Computed values

1. Rb4CdP2 in R-3m: PET-OMat-S (machine-learned potential) bulk modulus 14 GPa
2. In3AlAs2Sb2 in P1, neutral antimony monovacancy (next to 1 Al and 3 In), pure-element reservoirs, 32-atom supercell: mBEEF (remark: doubtful: it includes the strain energy of another functional's geometry) defect formation energy 2.55 eV
3. W3Se5Te in Cm: rev-vdW-DF2 hole mass (harmonic mean over directions) 0.983 m_e
4. MgZn5O6(100) surface in C2/m, t_film = 19.1 Å: HSE06 computed smallest direct gap 2.722 eV
5. Ti2Pt3(001) surface in Cmcm, t_film = 4.6 Å: r²SCAN surface energy 1.63 J/m2
6. ordered HgS0.5Te0.5(110) surface in I-42d, t_film = 8.8 Å: N12-SX computed band gap 1.44 eV
7. SrAg2GeS4(001) surface in I222, t_film = 11.4 Å: r2SCAN+SOC ionization energy 5.19 eV
8. CoNiCuAl3 in P4mm, iron incorporated on the nickel sublattice, 1-in-4 replacement: r²SCAN (remark: doubtful: two programs disagree under PBEsol) net spin moment of the cell 3.439 μB, largest spin moment on one atom 1.409 μB
9. Sr4Mg5La(110) surface in P4/mmm, t_film = 8.6 Å: HSE12s (remark: doubtful: it includes the strain energy of another functional's geometry) surface energy 0.54 J/m2
10. Li3CuCl4 in R3m, neutral chlorine monovacancy (site 3 of 4), pure-element reservoirs, 32-atom supercell: r²SCAN defect formation energy 5.04 eV
11. Ge4SiC in I-4m2, neutral silicon self-interstitial, pure-element reservoirs, 30-atom supercell: TPSS (remark: doubtful: it includes the strain energy of another functional's geometry) defect formation energy -0.16 eV
12. HfNb2V3N6 in P3m1, neutral hafnium antisite on the vanadium site (site 2 of 3), 48 atoms per supercell: r²SCAN mean outward shift of the defect site's first shell of neighbours 0.074 Å, largest shift of a host atom 0.080 Å
13. Ru2Co2NiSi10, (110) film, about 9 Å thick (on the ordered crystal's own axes), with W for the outermost Co: HSE12 computed band gap 0.00 eV
14. Mn4Al3 in I4/mmm: r²SCAN lowest optical phonon at the zone centre (negative if imaginary) 150.7 cm⁻¹
15. ZrTi3Nb2Sb2 in I4mm: PBEsol density of states within about 0.4 eV of the Fermi level 0.770 states/eV per atom, shear modulus (Hill average) 67.06 GPa, Young's modulus (Hill average) 172.8 GPa, highest zone-centre vibration of the computed cell 248.7 cm⁻¹, energy of mixing from Ti2NbSb and Zr2NbSb in the P4/mmm structure 24.84 meV/atom, Poisson's ratio (Hill average) 0.288
16. Zr4NiS8 in C2/m, neutral sulfur monovacancy (site 3 of 3), pure-element reservoirs, 26-atom supercell: HSE06 (remark: doubtful: it includes the strain energy of another functional's geometry) defect formation energy 3.53 eV